Calculated properties

formula; space group; case; functional; remark; electron effective mass [m_0]
NaGaIn2Br6; R-3; -; r2SCAN+SOC; -; 0.88
phase III KNO3; -; +1% (10-10) biaxial strain; DFT (r2SCAN); -; 2.73
B2NP; P-4m2; -; AK13; -; 0.40
Ba2AlBiO6; Fm-3m; -; hybrid DFT (HSE06); -; 0.18
Rb3Na2I5; Immm; -; DFT (r2SCAN); -; 0.31
MgZn4Te2Se3; Cm; -; DFT-PBEsol; -; 0.11
Hg2Zn3S4Se; Imm2; -; DFT (r2SCAN); -; 0.11
Rb3AgI2; Immm; -; HLE17; doubtful; 0.75
Cd2HgZnSeS3; Pmm2; -; DFT-PBEsol; -; 0.07
BaSr2Bi2; P-3m1; -; DFT-PBEsol; doubtful; 0.41
Ga5P4As; I-4m2; -; mTASK; -; 0.30
Li2MgCl4; Cmmm; -; DFT (r2SCAN); -; 0.41